{"formula": "clean Co(0001) surface", "case": "inhibitor layer of acetylacetone (enol) (bound by Hacac → C5H7O2* + ½ H2), 1.47 nm² supercell, coverage of 0.7 molecules/nm²", "xc": "r2SCAN+rVV10", "mean length of the C-Co bonds to the surface [Å]": 2.17, "mean length of the O-Co bonds to the surface [Å]": 2.03, "mean Bader charge of a molecule's largest adsorbed fragment [e]": -1.12, "change in the cell's dipole moment from the uninhibited surface (positive if its positive end points outward) [e Å]": 0.67}